reaction Ir(EtCp)(cod)* + O* → Ir(cyclo[CCH2CH2CHCHCH2CH2CH])(EtCp)* + OH* on Ir(100), cod: 1,5-cyclooctadiene by harmonic transition-state theory on optB88-vdW//rev-vdW-DF2 (remark: the same calculation in rev-vdW-DF2 missed its lab check on barriers; an adsorbate's ring lies on the surface, and has nearly left its metal) => log10 of the site-normalized backward rate constant in s⁻¹ at unit coverages, 300 °C -30.5
Si3H8* → SiH3SiH2* + SiH3* on acac-precovered (2.6 nm⁻²) Co/Si-terminated CoSi(100), 1.56 nm² cell, acac: acetylacetonate by harmonic transition-state theory on optB88-vdW//rev-vdW-DF2 (remark: the same calculation in rev-vdW-DF2 missed its lab check on clean surfaces' barriers) => log10 of the site-normalized backward rate constant in s⁻¹ at unit coverages, 300 °C 6.9, log10 of the reactive sticking probability at 300 °C, assuming no blocking by the layer -4.2
CH3CH2OH* → CH3CH2O* + H* on acac-precovered Ru(0001) (2.5 acac/nm²), 1.59 nm² cell, acac: acetylacetonate by harmonic transition-state theory on r²SCAN+rVV10//rev-vdW-DF2 (remark: the same calculation in rev-vdW-DF2 missed its lab check on clean surfaces' barriers; an adsorbed state may be short-lived; the barrier may be too high, as the path starts above the reactants' lowest state) => log10 of the site-normalized backward rate constant in s⁻¹ at unit coverages, 300 °C 3.1
COH* dissociation into OH* and C* on Si-terminated HfSi(210), cell axes b < c < a by harmonic transition-state theory on RPBE//rev-vdW-DF2 (remark: the surface itself rearranges) => log10 of the site-normalized backward rate constant in s⁻¹ at unit coverages, 300 °C -2.0
cleavage of adsorbed SiH3CH3 to adsorbed SiH2CH3 plus adsorbed H on Ru/Si-terminated CsCl-type RuSi(110) precovered to 2.1 tmm per nm², 0.97 nm² cell, tmm: trimethylenemethane by harmonic transition-state theory on rev-vdW-DF2 (remark: this method missed its lab check on clean surfaces' barriers) => log10 of the site-normalized backward rate constant in s⁻¹ at unit coverages, 300 °C 7.8, log10 of the reactive sticking probability at 300 °C, assuming no blocking by the layer 0.0
scission of surface-bound Mo(PF3)6 into surface-bound Mo(PF3)5 and PF3 on Mo(110) predosed with N to 4.6 atoms/nm², 1.75 nm² cell by harmonic transition-state theory on r²SCAN+rVV10//rev-vdW-DF2 (remark: the same calculation in rev-vdW-DF2 missed its lab check on clean surfaces' barriers; the layer rearranges into a higher form than its reference, and a lower one may exist; an adsorbed state may be short-lived; the search may have missed a lower arrangement of the layer; only an estimate, as no saddle converged) => log10 of the site-normalized backward rate constant in s⁻¹ at unit coverages, 300 °C -27.6
the reaction SiH2I2* → SiHI2* + H* on Si-terminated Mo3Si(110) precovered with 3.7 PF3 per nm², 1.35 nm² cell by harmonic transition-state theory on optB88-vdW//rev-vdW-DF2 (remark: the same calculation in rev-vdW-DF2 missed its lab check on clean surfaces' barriers; the layer rearranges into a higher form than its reference, and a lower one may exist; an adsorbed state may be short-lived; the saddle is mainly another motion than the bond's breaking) => log10 of the site-normalized backward rate constant in s⁻¹ at unit coverages, 300 °C 8.5
the reaction OH* → H* + O* on Rh(111) precovered with 9.9 O per nm², 1.01 nm² cell by harmonic transition-state theory on optB88-vdW//rev-vdW-DF2 (remark: the same calculation in rev-vdW-DF2 missed its lab check on clean surfaces' barriers; the layer rearranges into a higher form than its reference, and a lower one may exist; the search may have missed a lower arrangement of the layer) => log10 of the site-normalized backward rate constant in s⁻¹ at unit coverages, 300 °C 6.8
the reaction HCl* → Cl* + H* on Al-terminated RuAl(100) precovered with 5.6 Cl per nm², 1.07 nm² cell by harmonic transition-state theory on r²SCAN+rVV10//rev-vdW-DF2 (remark: the same calculation in rev-vdW-DF2 missed its lab check on clean surfaces' barriers; the search may have missed a lower arrangement of the layer) => log10 of the site-normalized backward rate constant in s⁻¹ at unit coverages, 300 °C -0.3
the reaction Si3H8* → SiH3SiH2SiH2* + H* on Ni-terminated δ-Ni2Si(100) (axes b < a < c) precovered with 5.7 CO per nm², 1.05 nm² cell by harmonic transition-state theory on r²SCAN+rVV10//rev-vdW-DF2 (remark: the same calculation in rev-vdW-DF2 missed its lab check on clean surfaces' barriers; the layer rearranges into a higher form than its reference, and a lower one may exist) => log10 of the site-normalized backward rate constant in s⁻¹ at unit coverages, 300 °C 9.0, log10 of the reactive sticking probability at 300 °C, assuming no blocking by the layer 0.0
SiH2Cl–Cl bond-breaking step SiH2Cl2* → SiH2Cl* + Cl* on Si-terminated NbSi2(10-12) with 7.8 CH3O nm⁻² preadsorbed, 1.53 nm² cell by harmonic transition-state theory on optB88-vdW//rev-vdW-DF2 (remark: the same calculation in rev-vdW-DF2 missed its lab check on clean surfaces' barriers; the surface itself rearranges; the layer rearranges into a higher form than its reference, and a lower one may exist; only an estimate, as no saddle converged; further bonds break past the saddle) => log10 of the site-normalized backward rate constant in s⁻¹ at unit coverages, 300 °C 2.5, log10 of the reactive sticking probability at 300 °C, assuming no blocking by the layer -16.6
N(CH3)2 ligand loss, Al(N(CH3)2)2(C5H4Et)(ads) → Al(N(CH3)2)(C5H4Et)(ads) + N(CH3)2(ads), on the Al-terminated Ni2Al3(10-11) surface by harmonic transition-state theory on RPBE//rev-vdW-DF2 (remark: the barrier may be far too high, as the path may not begin at the reactant's lowest pose) => log10 of the site-normalized backward rate constant in s⁻¹ at unit coverages, 300 °C 0.6, log10 of the reaction probability per incident gas molecule at 300 °C -4.8
SiH4* + Br* ⟶ SiH3* + HBr* over the Si-terminated tetragonal-phase MoSi2(112) slab precovered with 6.5 Br atoms per nm², 1.24 nm² cell by harmonic transition-state theory on rev-vdW-DF2 (remark: this method missed its lab check on clean surfaces' barriers; the surface itself rearranges; the layer rearranges into a higher form than its reference, and a lower one may exist; the layer has a lower arrangement that the search missed) => log10 of the site-normalized backward rate constant in s⁻¹ at unit coverages, 300 °C 2.4
the reaction SiH3Cl* → SiH2Cl* + H* on Ni/Si-terminated NiSi(111) precovered with 1.3 iPr-amd per nm², 1.54 nm² cell, iPr-amd: N,N'-diisopropylacetamidinate by harmonic transition-state theory on rev-vdW-DF2 (remark: this method missed its lab check on clean surfaces' barriers; getting through the layer probably has a higher barrier; no saddle, as the path falls straight to the products) => log10 of the site-normalized backward rate constant in s⁻¹ at unit coverages, 300 °C 2.2, log10 of the reactive sticking probability at 300 °C, assuming no blocking by the layer -1.3
reaction Co(CH3C(O)CC(CH3)O)(acac)2* → Co(acac)2* + CH3C(O)CC(CH3)O* on Co/Si-terminated CoSi2(110), acac: acetylacetonate by harmonic transition-state theory on r²SCAN+rVV10//rev-vdW-DF2 (remark: the same calculation in rev-vdW-DF2 missed its lab check on barriers; the surface itself rearranges; the barrier may be too low, as DFT didn't follow the whole path; the saddle is mainly another motion than the bond's breaking) => log10 of the site-normalized backward rate constant in s⁻¹ at unit coverages, 300 °C 7.5
the reaction CH2N* → CH2* + N* on Si/Ti-terminated Ti5Si3(0001) by harmonic transition-state theory on r²SCAN+rVV10//rev-vdW-DF2 (remark: the same calculation in rev-vdW-DF2 missed its lab check on barriers; run without spin, with rev-vdW-DF2's change with spin added; the program warned about an electronic state; an adsorbed atom has sunk below the surface) => log10 of the site-normalized backward rate constant in s⁻¹ at unit coverages, 300 °C -22.6
reaction Al(C2H5)2(Cp)* → Al(C2H5)2* + (Cp)* on Al-terminated NiAl(100) by harmonic transition-state theory on RPBE//rev-vdW-DF2 (remark: no saddle was found on the path) => log10 of the site-normalized backward rate constant in s⁻¹ at unit coverages, 300 °C 4.8, log10 of the reaction probability per incident gas molecule at 300 °C 0.0